DFT results

A (10-1) slab of barium strontium telluride BaSr5Te6 [C2/m] (BaSr5Te6-terminated, with BaSr5Te6 beneath, from the bulk band edges) was studied in HSE06, where its E_vac − E_CBM equals 2.44 eV. A (110) slab of AlVO4 (aluminum orthovanadate) [C2221] (O-terminated, with AlVO2 beneath, from the bulk band edges) was studied in r2SCAN, where its E_vac − E_CBM equals 5.01 eV. Within r2SCAN, a (010) slab of pinchite (Hg5O4Cl2) (Hg-terminated, with HgO2 beneath, from the bulk band edges) is found to have an E_vac − E_CBM of 5.60 eV. The (01-12) surface of Co2GeO4 [R-3m] (ending in Ge over Co2O4, from the bulk band edges) was studied in r2SCAN+U, where its E_vac − E_CBM equals 2.99 eV. Within HSE06, a (10-10) slab of Ca3SeS2 [P-3m1] (terminated by Ca (out of CaS), with S (out of CaS) and CaSe beneath, from the bulk band edges) is found to have an E_vac − E_CBM of 0.21 eV. A (010) slab of beta-platinum(IV) oxide (O-terminated, with Pt beneath, from the bulk band edges) was studied in HSE06, where its E_vac − E_CBM equals 6.22 eV. Within r2SCAN, a (101) slab of magnesium nickel oxide MgNi2O4 [I41/a] (terminated by 2 O, with Mg beneath, from the bulk band edges) is found to have an E_vac − E_CBM of 6.23 eV. Within r2SCAN+rVV10, a (210) slab of rubidium bismuth selenide Rb3BiSe3 [P213] (Bi-terminated, with Rb beneath, from the bulk band edges) is found to have an E_vac − E_CBM of 1.88 eV.